First-principles data

| crystal | space group | system | functional | remark | result |
|---|---|---|---|---|---|
| ordered Cd0.5Zn0.5Te | P3m1, #156 | - | PBE+D3 | without LO-TO splitting | highest zone-center phonon 173 cm-1 |
| FeBr2 | - | sheet, +4% biaxial strain in its plane | LDA | - | work function 5.15 eV |